Simulation summary

When rock-salt yttrium phosphide (space group #225) is calculated with PET-OMAD-S (machine-learned potential) (remark: without LO-TO splitting), the highest optical phonon frequency at Γ is 247 cm^-1.